DFT results

| compound | space group | case | functional | result |
|---|---|---|---|---|
| 3C-SiC | - | hydrogen at an interstitial site (H$_{\mathrm{i}}$), charge state -1 | GGA-PBEsol | on-site IFC of H (isotropic) 6.6 eV/Å² |
| BN | F-43m | hydrogen at an interstitial site (H$_{\mathrm{i}}$), electrically neutral, paramagnetic with 1 unpaired e⁻ | r²SCAN | on-site force constant of H along the softest direction 3.9 eV/Å²; on-site force constant of H along the intermediate principal axis 3.9 eV/Å²; largest eigenvalue of the on-site force-constant matrix of H 27.1 eV/Å² |